formula, space group, case, method, remark, result
PtTa, #63, -, DFT-PBEsol, -, V/N 16 Å3/atom
Zn2Ag4Y, #139, -, DFT-PBEsol, -, elastic Debye temperature θ_D 221.1 K
In3Ta5, #65, -, DFT-PBEsol, -, V/N 19 Å3/atom
pyrite-type SiN2, -, "+2.4% biaxial strain in the (001) plane, other dimensions held", DFT (r2SCAN), -, mean nearest-neighbor separation 1.623 angstrom; shortest N nearest-neighbour distance 1.487 angstrom; d_max from N to its first coordination shell 1.487 angstrom
MgNiO2, I41/amd, -1% biaxial strain in the (001) plane, rigid-ion Morse (force field), not the ground state; without LO-TO splitting, top zone-centre optical mode 664 1/cm
ZnPb5Se6, #12, on the lattice of Pb5CdSe6, HISS+SOC, -, calculated E_g^dir 1.058 eV
Zr2PbBaO6, #44, -, MACE-MPA-0+D3(BJ) (machine-learned potential), -, compression modulus 138 GPa
LiMgZn3Al, R3m, -, DFT (r2SCAN), doubtful, density of states within about 0.4 eV of the Fermi energy 0.227 states/eV per atom